Simulation summary

Formula & Symmetry & Method & E_f [eV per atom] & lab value \\
\hline
CsCl-type AuCs & - & MS2 & -0.10 & - \\
ScSmO3 & Pnma & revTPSS & -3.56 & - \\
rutile-type ZnF2 & - & r2SCAN & -2.58 & formation enthalpy -764.9 kJ/mol (298 K) \\
RhSi & P2_1/c & PBEsol & -0.89 & RhSi (P213): formation enthalpy -122.17 kJ/mol \\
Nb2Rb3AsSe11 & Cc & PBEsol & -0.73 & - \\
orthorhombic ZnAs & - & PBE0 & -0.21 & - \\
SrO2 & I4/mmm & r2SCAN & -2.09 & formation enthalpy -641.42 kJ/mol (298 K) \\
galena (PbS) & Fm-3m & LAK & -0.73 & formation enthalpy -100.4 kJ/mol (298 K) \\